DFT results

formula	system	method	remark	mean ICOHP in the starting surface of the silicon–silicon back bonds that remain intact, surface Si subsequently bonded to 1 added Cl [eV]	ICOHP_avg,after of retained Si–Si back bonds for surface Si coordinated by 1 added Cl [eV]
pristine (2×2) adatom–rest-atom Si(111) slab after HCl adsorption at 3.9 per nm²	cell area 1.53 nm²	r2SCAN+rVV10	a rebuilt layer, which a real surface needn't reach; from a provisional projection	-5.18	-5.53